Calculated properties

At the MS-B86bl level, Ga4AgCuNi6 in No. 139 (under biaxial strain of +3% in the (100) plane) shows an electronic density of states near the Fermi level (within about 0.4 eV) of 0.512 states/eV per atom.
According to rev-vdW-DF2, W3NbSSe7 in No. 156 has an electronic density of states near the Fermi level (within about 0.4 eV) of 0.249 states/eV per atom.
According to optPBE-vdW, AlPt2 in No. 62 (under biaxial strain of -1.2% in the (010) plane) has an electronic density of states near the Fermi level (within about 0.4 eV) of 0.365 states/eV per atom.
At the r2SCAN meta-GGA level, MoV11 in No. 71 (uniaxial [010] strain of +0.75%) shows an electronic density of states near the Fermi level (within about 0.4 eV) of 1.482 states/eV per atom, an E_strain of 0.440 meV/atom and a uniaxial stress (tension positive) of 1.410 GPa.
According to OFR2, Sn3TiS4Te4 in No. 5 ((100) in-plane biaxial strain of +1.5%, no out-of-plane cell relaxation) has an electronic density of states near the Fermi level (within about 0.4 eV) of 0.406 states/eV per atom.
According to BEEF-vdW, InCo6Fe5 in No. 71 (under biaxial strain of -1.6% in the (001) plane) has an electronic density of states near the Fermi level (within about 0.4 eV) of 0.786 states/eV per atom, a spin polarisation near the Fermi level of -60.16 % and a highest spin moment of any atom of 2.756 μB.
According to DFT (PBEsol), gallium antimonide in No. 205 ((111) in-plane biaxial strain of +1.6%, no out-of-plane cell relaxation) has an electronic density of states near the Fermi level (within about 0.4 eV) of 0.210 states/eV per atom, an E_strain of 4.589 meV/atom and a mean in-plane normal stress in the tension-positive convention of 1.817 GPa.
At the r2SCAN+rVV10 level, InNiSr in No. 62 shows an electronic density of states near the Fermi level (within about 0.4 eV) of 0.632 states/eV per atom.